formula & system & functional & remark & core-level C 1s binding energy (from the Fermi level, calibrated to one measured line) [eV] \\
\hline
pristine iridium (111) substrate & C atom (bonded to H and 2 C, and to Ir of the surface; C-C 1.48 to 1.52 Å, C-surface Ir 2.12 Å; one of 3 alike) of intact adsorbed CpH, coverage 0.98 per nm² & PBEsol ΔSCF on r2SCAN+rVV10 geometries & its lab check passed, but had no case like this & 283.78 \\